With GGA-PBEsol, we obtain for AlBr4Cu (space group I-4) (remark: doubtful) a hole conductivity effective mass (directional harmonic mean) of 3.232 m0.
With HLE17, we obtain for HNaSn (space group P2_1/m) a hole conductivity effective mass (directional harmonic mean) of 0.168 m0.
With r²SCAN, we obtain for CaLaZnTaO6 (space group Cm) (remark: doubtful) a hole conductivity effective mass (directional harmonic mean) of 0.729 m0.
With r²SCAN, we obtain for Cd4S2SeTe (space group P-4m2) (remark: doubtful) a hole conductivity effective mass (directional harmonic mean) of 0.289 m0.
With GGA-PBEsol, we obtain for AsCa2MgSb (space group Cmc2_1) a hole conductivity effective mass (directional harmonic mean) of 0.257 m0, a VRH shear modulus G of 28.85 GPa, an E_VRH of 70.63 GPa, an isotropic Poisson ratio (VRH) of 0.224 and a longitudinal wave velocity of the polycrystalline aggregate of 4.620 km s⁻¹.
With r²SCAN+D3(BJ), we obtain for S4Se6Sn4Zr (space group P3m1) a hole conductivity effective mass (directional harmonic mean) of 0.692 m0.
Calculations on O4SbTa (space group Cmc2_1) with r²SCAN yield a hole conductivity effective mass (directional harmonic mean) of 2.351 m0.
Calculations on I4LiY (space group C2/m) with r²SCAN+D3(BJ) (remark: doubtful) yield a hole conductivity effective mass (directional harmonic mean) of 1.029 m0.